First-principles data

[r2SCAN] amorphous Ga-Zn oxide (Ga:Zn = 5:1), Ga atom (with a share of the trapped electrons; neighbours O at 1.86, 1.89 and 1.90 Å; nearest metal Ga at 2.35 Å; 1.77 Å from the defect) at an O vacancy holding one H (charge -1; as H on metal; the missing O was bonded to 3 Ga; nearest metals Ga at 1.8 Å, Ga at 1.8 Å, Ga at 1.9 Å, Zn at 3.6 Å and Ga at 3.6 Å) (remark: not checked against measurements; a learned potential made the glass; metals trap two of the electrons; without the cell's charged background, about 0.2 eV higher per unit of positive charge; with the core hole its sign may differ): initial-state Ga 1s core-level binding energy shift relative to the Ga average in the defect-free film = -0.49 eV, initial-state chemical shift of the Ga 1s XPS binding energy from the same atom's defect-free value = -0.18 eV